Calculated properties

[r2SCAN] tetragonal HfNTa2 (P4/nmm, No. 129), Br_i (remark: with one N atom pushed out of its site, with the framework broken): binding energy for single-Br insertion = -4.52 eV
[r2SCAN] tetragonal Pt6TaY (P4/mmm, No. 123), Br_i: binding energy for single-Br insertion = -7.45 eV, lattice volume expansion due to a single bromine interstitial = 34.6 Å3, net spin moment change of the simulation cell after inserting one bromine atom = 0.00 Bohr magnetons
[r2SCAN] Mn3CoSi4 (R3), interstitial Br (remark: with one Si atom pushed out of its site, with the framework broken): binding energy for single-Br insertion = -6.29 eV
[r2SCAN] A15 Nb3Si (Pm-3n), interstitial Br (remark: with the framework broken): binding energy for single-Br insertion = -4.12 eV
[r2SCAN] monoclinic RhTa5 (C2/m, No. 12), Br_i: binding energy for single-Br insertion = -5.54 eV, lattice volume expansion due to a single bromine interstitial = 26.0 Å3, net spin moment change of the simulation cell after inserting one bromine atom = 0.00 Bohr magnetons